DFT results

Formula & Symmetry & System & Functional & Remark & Result \\
\hline
I atom loss from gas-phase TeI$_3$⁻ to give TeI$_2$⁻ & - & - & ωB97M-V//ωB97X-D3(BJ) & not checked against measurements & ΔE of dissociation at 0 K 1.59 eV \\
sapphire (Al$_2$O$_3$) & - & substitutional germanium on the aluminum site, charge -1, atom: O with 3 Al at 1.79 to 1.90 Å and 1 Ge at 2.08 Å, 2.1 Å from the defect & HSE06 ΔSCF on r2SCAN geometries & such values missed their lab check & O 1s core-level shift relative to the perfect crystal -1.32 eV \\
bare amorphous InGaZnO4 & - & C atom (bonded to H, O and 2 C) of intact adsorbed iPrOH, coverage 0.86 per nm² & HSE06 ΔSCF on r2SCAN+rVV10 geometries & not checked against measurements; one small patch, and a learned potential made the glass & core-level C 1s binding-energy shift (relative to C bonded to H, O and 2 C in gaseous iPrOH) 0.43 eV \\
hydroxylated monoclinic HfO2(001), with 7.6 bridging OH per nm², after replacing 3.8 OH per nm² by Cl & - & reaction OH(surface) + 1/2 Cl2(g) → Cl(surface) + 1/2 O2(g) + 1/2 H2(g), 1.05 nm² cell & RPBE//r2SCAN+rVV10 & not checked against measurements & mean energy of reaction for building up this coverage from zero 1.40 eV \\
a-In–Ga–Zn–O with cation ratio In:Ga:Zn = 4:2:3 & - & nearest metal to an H on metal at interstitial H (charge -1) & HSE06 on r2SCAN geometries & such values missed their lab check; a learned potential made the glass; some sites include a lasting rearrangement of the glass; most sites probably have a lower form & ⁶⁷Zn QCC magnitude (C_Q), avg. of 7 sites where the metal is Zn 21.9 MHz; lowest absolute value of C_Q(⁶⁷Zn) across 7 Zn-occupied sites 9.7 MHz; highest absolute value of C_Q(⁶⁷Zn) across 7 Zn-occupied sites 34.3 MHz; ⁶⁷Zn NQCC (C_Q) magnitude scatter (1σ, N = 7 Zn sites) 7.5 MHz; size of the quadrupole coupling C_Q of ⁶⁷Zn (mean over the 4 sites where it's bonded to 3 O and 1 H) 25.5 MHz; size of the quadrupole coupling C_Q of ⁶⁷Zn (mean over the 3 sites where it's bonded to 4 O and 1 H) 17.2 MHz \\
4H-SiC & No. 186 & complex of substitutional vanadium on the silicon site and interstitial hydrogen, 4H polytype, charge +1, C1 but nearly Cs symmetry, atom: the defect's H, with 1 C and 1 V as neighbours & r2SCAN & - & on-site force constant along the stiffest axis (all other atoms fixed) 32.9 eV/Å²; self-force constant along the middle principal axis with the rest of the lattice frozen 2.39 eV/Å²; on-site IFC (softest axis, other atoms fixed) 1.22 eV/Å²; decrease in harmonic zero-point energy on replacing hydrogen with deuterium 76 meV \\
amorphous In-Ga-Zn oxide (In:Ga:Zn = 1:1:4) & - & Ga atom (bonded to 5 O; 2.98 Å from the defect) at interstitial H (charge -1; as a hydroxyl; nearest metals Zn at 2.5 Å, In at 2.5 Å, Zn at 2.6 Å, Zn at 2.6 Å and In at 2.7 Å) & LAK on r2SCAN geometries & such values missed their lab check; a learned potential made the glass; it may ionize in a larger cell; metals trap two of the electrons, and in HSE06 such forms are almost never as stable as charge +1; includes a lasting rearrangement of the glass; the sign means little, as η is near 1 & nuclear quadrupole coupling constant C_Q of ⁷¹Ga -21.7 MHz \\
rock salt GaN with O on 12.5% of the anion sites and compensating vacancies on 4.17% of the cation sites & - & stress-free, Ga46N42O6 cell & r2SCAN+rVV10 & - & Q$_{Bader}$(Ga), mean 1.77 e; Q$_{Bader}$(N), mean -1.74 e; Q$_{Bader}$(O), mean -1.37 e \\
zinc-blende GaP & F-43m & Ge on Ga's site, charge +1, no free-carrier scattering, 1e20 defects/cm³ & PBEsol (partly with r2SCAN force constants) + T-matrix and Boltzmann transport & the same calculation in r2SCAN missed its lab check on dopants that give free carriers; the defect's scattering is probably a little low & κ$_L$ reduction at 300 K 8.7 %; extra thermal resistivity at T = 300 K 0.99 m K/kW \\
reaction in which water breaks the Si-H bond of aqueous Si(OH)$_3$-H & - & associative reaction in pure water with 3 more waters included explicitly & LC-ωPBE-D3(BJ)/SMD//B3LYP-D4 & this method missed its lab check & G$_{rel}$ of the reactant complex (RC) at 25 °C, with the infinitely separated reactants set to zero 13.2 kJ mol⁻¹; Gibbs free energy of the first transition state (Si-O bond formation and 2 H transfers) relative to the separated reactants at 25 °C 87.3 kJ mol⁻¹; ΔG(separated reactants → intermediate adduct) at 25 °C 87.9 kJ mol⁻¹; Gibbs free energy ΔG at 25 °C of the second transition state, in which the Si–H bond breaks and hydrogen is transferred, referenced to infinitely separated reactants 105.9 kJ mol⁻¹; Gibbs free energy of the product complex relative to the separated reactants at 25 °C -67.1 kJ mol⁻¹ \\
Ti segregated at the Σ9 (114)[1$\bar{1}$0] symmetric tilt grain boundary in bcc Mo & - & 1 solute atom per 0.84 nm² & r2SCAN & this method missed its lab check & lowest segregation energy, referenced to a substitutional site in bulk Mo (negative values favour segregation) -0.26 eV \\
aqueous [NbO(H3SiO4)(OH)3(H2O)]⁻ & - & octahedral, singlet, ligand bound by 1 O, protonated at O ×3; ligand, in any protonation state: silicate & ωB97M-V/SMD//B3LYP-D4 with 12 explicit outer waters & - & intrinsic atomic orbital charge summed over the explicit outer waters -0.13 e \\
RhF4 adsorbed on Si-terminated MnP-type RhSi(011) (axes b < a < c) & - & - & optB88-vdW//rev-vdW-DF2 & the same calculation in rev-vdW-DF2 missed its lab check on binding energies & harmonic free energy of adsorption at 10 Pa and 200 °C -4.65 eV; harmonic free energy of adsorption at 10 Pa and 300 °C -4.37 eV; harmonic free energy of adsorption at 10 Pa and 400 °C -4.10 eV \\
amorphous ternary oxide containing indium and zinc in a mole ratio of 1 to 1 & - & Zn atom (bonded to 5 O at 1.95 to 2.20 Å), quenched structure 2, no defects & LAK on r2SCAN geometries & such values missed their lab check; a learned potential made the glass & ⁶⁷Zn NQCC (C_Q) 12.2 MHz \\
gas-phase dissociative ionization e⁻ + AlH2Me → AlH2⁺ + CH3 + 2 e⁻ & - & - & r2SCAN-D4//ωB97X-D3(BJ) & not checked against measurements & minimum energy thermochemically required for the reaction at 0 K 10.51 eV \\
reaction of [HfCl$_3$(OH)$_3$]²⁻ with Cl⁻ and H⁺ in water to give [HfCl$_4$(OH)$_2$]²⁻ and H$_2$O & - & - & DLPNO-CCSD(T)/CBS//B3LYP-D4 plus ωB97M-V/SMD solvation with no outer waters and a literature proton hydration energy & not checked against measurements, and ωB97M-V/SMD's mean absolute error on binding constants is 8.1 log units & log10(K$_{eq}$) at T = 25 °C 11.0 \\
low quartz (SiO$_2$) & - & interstitial carbon, charge -2, atom: O with 1 C at 1.45 Å and 1 Si at 1.72 Å, part of the defect & r2SCAN & - & QTAIM atomic charge of O in the ground state -1.34 e; Bader charge difference Δq of O (defective minus pristine crystal) 0.28 e \\
Al$_3$Ta growth by thermal ALD on aluminum-terminated Al$_3$Ta(110) from TaI$_5$, then the aluminum precursor Al(N(CH$_3$)$_2$)3 and finally H$_2$ & - & doses: 10 Pa for 2 s then 100 Pa for 10 s then 100 Pa for 10 s, with 5 s purges & a mean-field microkinetic model on RPBE//rev-vdW-DF2 (worse than guessing on published processes) & this model missed its lab check; growth from the precursor alone may be false; some by-products' volatility is assumed; saturation is unsure, as dense layers rebuild the surface; no growth of Al3Ta; that may be false, as this functional puts deposition too far uphill; a gap in growth may be false, as a full layer can jam in the model & net per-cycle Al growth at 200 °C 0.00 atoms/nm²; net per-cycle Ta growth at 200 °C 0.00 atoms/nm² \\
AlN & - & nitrogen self-interstitial, charge +1, spin 1, about Cs symmetry, nucleus: Al with 4 N at 1.86 to 1.90 Å, 4.43 Å from the atom with the most spin, mean of 2 alike & PBEsol on HSE06 geometries & - & e²qQ/h of ²⁷Al -2.55 MHz; net unpaired spin inside the atomic Voronoi polyhedron 0.004 electrons \\
clean Si(001)-2×1 & - & band of the antisymmetric Si-Cl stretch of Cl bonded to Si (one mode per cell) at the reacting site after the step SiH2Cl2(g) → SiHCl2* + H* (at neighbouring atoms of two dimers in one row (bare Ge and bare Ge)), 2.4 nm² cell & PBEsol & the product may have lower forms & vibrational frequency in the harmonic approximation 557 cm-1 \\
NiAl & No. 221 & interstitial oxygen, a further low-energy position, O adjacent to 3 Al and 2 Ni, 1.47 Å off the closest undisplaced Ni site & r2SCAN+rVV10 on rescaled r2SCAN geometries & not checked against measurements & ΔE without ZPE vs. the lowest-energy r2SCAN site (O next to 2 Al and 2 Ni) 0.05 eV \\
amorphous In-Ga oxide (In:Ga = 1:5) & - & O atom (bonded to 1 In and 2 Ga at 1.85 to 2.06 Å), defect-free, quenched sample 1 & LAK on r2SCAN geometries & such values missed their lab check; a learned potential made the glass & ¹⁷O quadrupolar coupling constant C_Q 4.75 MHz \\
(001) silicon with HfO$_2$ over an interlayer of SiO$_2$ & - & O atom (bonded to 2 Si at 1.61 to 1.70 Å with an angle of 160°; 1.7 Å from the defect's centre; at the Si/SiO2 interface at the channel's lower face) at a Si dangling bond (backed by two Si and one O) (charge -1; 0.1 Å into the Si from the Si/SiO2 interface at the channel's lower face) in a stack & PBEsol ΔSCF on HSE06 geometries & atoms' shifts narrowly missed their lab check; one small model of the interface & ΔE$_B$(O 1s) relative to the same atom in the defect-free system -0.91 eV; O 1s core-level shift in the initial-state approximation, with respect to the same atom in the absence of the defect -0.68 eV; final-state term of ΔE$_B$(O 1s) relative to the same atom in the defect-free model -0.23 eV \\
amorphous Ta2O5 with 4.7 OH per nm² & - & reaction O-H* + Ru(chd)(CO)3 → O-Ru(CO)3(chd·H)* (Ru(chd)(CO)3 = tricarbonyl(1,3-cyclohexadiene)ruthenium), 1.27 nm² cell, gas at 10 Pa & transition-state theory on HSE06-D3(BJ)//r2SCAN+rVV10 & r2SCAN+rVV10 missed its lab check on sticking probabilities; one patch of a glass that a learned potential made; other bonds change too; the slab has a lower form; with estimated vibrations & lg(k$_{rev}$/s⁻¹), T = 250 °C 4.1 \\
I scission step SiI$_3$OC(CH$_3$)(CHC(CH$_3$)(O))* → SiI$_2$OC(CH$_3$)(CHC(CH$_3$)(O))* + I* on the Si termination of CoSi$_2$(111) & - & - & optB88-vdW//rev-vdW-DF2 & the same calculation in rev-vdW-DF2 missed its lab check; a lower, chelated state may have been missed & forward barrier E$_a$,fwd, referenced to the adsorbed reactant 0.49 eV \\
fcc Cs & - & r²SCAN geometry & LAK + Boltzmann transport with a constant relaxation time & the same calculation in r2SCAN missed its lab check on Hall coefficients for a constant mean free path & ordinary R$_H$ (295 K, B → 0) -7.38 ×10⁻¹⁰ m³/C \\
(111) facet of NiSi, Ni/Si-terminated, with adsorbed NH$_2$ & - & periodic surface cell of 1.16 square nanometres & RPBE//rev-vdW-DF2 & not checked against measurements & adlayer formation energy per adsorbate at 0.9/nm², with gaseous NH$_3$ and H$_2$ as reference states -0.68 eV; adlayer formation energy per adsorbate at 3.5/nm², with gaseous NH$_3$ and H$_2$ as reference states -0.60 eV; adlayer formation energy per adsorbate at 5.2/nm², with gaseous NH$_3$ and H$_2$ as reference states -0.51 eV; adlayer formation energy per adsorbate at 6.9/nm², with gaseous NH$_3$ and H$_2$ as reference states -0.30 eV; adlayer formation energy per adsorbate at 8.6/nm², with gaseous NH$_3$ and H$_2$ as reference states -0.17 eV; adlayer formation energy per adsorbate at 10.4/nm², with gaseous NH$_3$ and H$_2$ as reference states -0.07 eV \\
aqueous-phase reaction of HF$_2$⁻ with GeH$_2$(OH)-GeH$_3$ (Ge cluster model) that breaks the Ge-Ge bond & - & 1 M etchant, 3 more waters treated explicitly, associative channel, distinct from the lowest-lying path found & PBE0-D3(BJ)/SMD//B3LYP-D4 & this method missed its lab check; ωB97M-V's barriers for Ge and SiGe are far above those from measured etch rates & ΔG‡ at 25 °C (maximum rise in G from the reactants or any prior minimum) 125.1 kJ mol⁻¹ \\
the gas-phase dissociative electron attachment e⁻ + TaCl(NH2) → TaCl + NH2⁻ & - & - & r2SCAN-D4//ωB97X-D3(BJ) & not checked against measurements; a ground state's spin is unsure & minimum energy thermochemically required for the reaction at 0 K 4.26 eV \\
Ru(EtCp)2 adsorbed on Ru(0001) precovered with 5.0 H per nm² & - & periodic surface cell of 1.59 square nanometres & r2SCAN+rVV10//rev-vdW-DF2 & the same calculation in rev-vdW-DF2 missed its lab check on clean surfaces; the search may have missed a lower arrangement of the layer & energy of adsorption (negative = exothermic) -1.80 eV; change in adsorbate binding energy from the clean surface (positive = weakened, negative = strengthened) 0.04 eV \\
P2* on Al/Sc-terminated Al$_3$Sc(111) & - & - & optB88-vdW//rev-vdW-DF2 & the same calculation in rev-vdW-DF2 missed its lab check & ΔE$_f$ [PH$_3$(g)/H$_2$(g) reference] -1.98 eV \\
a-In–Ga–Zn–O with cation ratio In:Ga:Zn = 2:1:1 & - & In atom (bonded to 6 O; 3.93 Å from the defect) at interstitial H (charge +1; as a hydroxyl; nearest metals In at 2.6 Å, In at 2.7 Å, In at 2.7 Å, Zn at 2.8 Å and Ga at 3.2 Å) & r2SCAN & such values missed their lab check, which had only other elements; a learned potential made the glass & C_Q (e²qQ/h) of ¹¹⁵In 201 MHz; electric field gradient asymmetry parameter 0.71 \\